First-principles data

Nb8Ru3Zn (space group P4/mmm, no. 123) was studied in r²SCAN, where its compression modulus equals 207 GPa. Within PET-MAD-S 1.6 (machine-learned potential), Ga2AlAsN2 (space group C2221, no. 20) is found to have a compression modulus of 133 GPa. Mg3Y3AuSi2 (space group P-62m) was studied in GGA-PBEsol, where its compression modulus equals 79 GPa. Within SevenNet-l3i5 (machine-learned potential), ZrRhGa (space group P63/mmc, no. 194) is found to have a compression modulus of 144 GPa. Nb3Se (space group Pm-3n, no. 223) was studied in PET-OMAD-S (machine-learned potential), where its compression modulus equals 160 GPa. Cs2AlInC4O12 (space group P-1, no. 2) was studied in SevenNet-0 (machine-learned potential), where its compression modulus equals 41 GPa. MgCdZn4Te6 (space group P3m1, no. 156) was studied in SevenNet-l3i5 (machine-learned potential), where its compression modulus equals 40 GPa. IrBO3 (space group R-3c, no. 167) was studied in PET-OMat-S (machine-learned potential), where its compression modulus equals 229 GPa. Within PET-OMat-S (machine-learned potential), Cu2Ge2SSe3 (space group Cmmm, no. 65) is found to have a compression modulus of 74 GPa. Within MACE-MPA-0 (machine-learned potential), W3CrB4 (space group Imm2, no. 44) is found to have a compression modulus of 341 GPa. Ta2TiMo5 (space group I4/mmm, no. 139) was studied in GGA-PBEsol, where its compression modulus equals 242 GPa. Co2CuAl4 (space group R-3m, no. 166) was studied in r²SCAN, where its compression modulus equals 150 GPa. LiVOsSn (space group F-43m, no. 216) (in the LiNbOsSn lattice) was studied in GGA-PBEsol, where its compression modulus equals 128 GPa. Within PET-OMat-S (machine-learned potential), Pt2PdSi2 (space group P4/mbm) is found to have a compression modulus of 185 GPa. BaMgAg2Al (space group I-4m2, no. 119) was studied in MACE-MPA-0 (machine-learned potential), where its compression modulus equals 35 GPa. TiIr2 (space group Pnma, no. 62) was studied in GGA-PBEsol, where its compression modulus equals 289 GPa. Within r²SCAN, HgGaSbS (space group R3m, no. 160) is found to have a compression modulus of 52 GPa. CoPdNi3 (space group Imm2) was studied in EAM (force field), where its compression modulus equals 160 GPa. Ce2Ru2Al2C (space group C2/m, no. 12) was studied in PET-OMat-S (machine-learned potential), where its compression modulus equals 89 GPa. IAtCl2 (space group P-1) was studied in PET-MAD-S 1.6+D3(BJ) (machine-learned potential), where its compression modulus equals 11 GPa. Zn7Ni (space group Fm-3m, no. 225) was studied in SevenNet-0 (machine-learned potential), where its compression modulus equals 100 GPa. HfSnPt2S8 (space group P2/m) (on the lattice of TiSnPt2S8) was studied in r2SCAN+rVV10, where its compression modulus equals 54 GPa. NbW2MoS8 (space group P3m1, no. 156) was studied in rVV10, where its compression modulus equals 58 GPa. Within PET-MAD-S 1.6 (machine-learned potential), Sn6Si3C (space group R3m) is found to have a compression modulus of 57 GPa. Within HSE, Ba5Mg (space group P4/mmm) is found to have a compression modulus of 10 GPa. elpasolite Cs2NaYbF6 was studied in GGA-PBEsol, where its compression modulus equals 38 GPa. Within MACE-MPA-0 (machine-learned potential), Co3NiCu2 (space group Amm2, no. 38) is found to have a compression modulus of 173 GPa. Within PET-OMat-S (machine-learned potential), TaSi5Ge6 (space group C222, no. 21) is found to have a compression modulus of 70 GPa. LiYbTe2 (space group R-3m, no. 166) was studied in HSE, where its compression modulus equals 38 GPa. Ba2AlNbO6 (barium aluminum niobate) (space group Fm-3m, no. 225) was studied in r²SCAN, where its compression modulus equals 176 GPa. Within MACE-MPA-0 (machine-learned potential), TiAgGa (space group P63/mmc) is found to have a compression modulus of 98 GPa. NbCu7 (space group Fm-3m, no. 225) was studied in GGA-PBEsol, where its compression modulus equals 160 GPa.